Calculated properties

compound; symmetry; theory; remark; formation enthalpy [eV per atom]
CdSn₂ZnO₄; P4/nmm; optB86b-vdW; doubtful: it includes the strain energy of another functional's geometry; -1.26
Ta2VN3; R32; DFT (LDA); -; -1.53
BaMnSTe; Pmm2; DFT-PBEsol; -; -1.03
ScZnGe; P6̄2m; PET-OMat-S (machine-learned potential); -; -0.54
HgZn₂S₂Se; Imm2; DFT-PBEsol; -; -0.56
TlCu₄S₃; P4/mmm; TPSS; doubtful: it includes the strain energy of another functional's geometry; -0.16
CrNi6Al; P4/mmm; MACE-MPA-0 (machine-learned potential); -; -0.23
In₂AlPSb₂; Cm; SevenNet-0 (machine-learned potential); -; -0.18